DFT results

At the r2SCAN level, Ag5Sb [C2/m] shows a N(EF) of 0.31 per eV per atom.

At the r2SCAN level, Mg2Pt4Cu2B [I4/mmm] shows a N(EF) of 0.22 per eV per atom.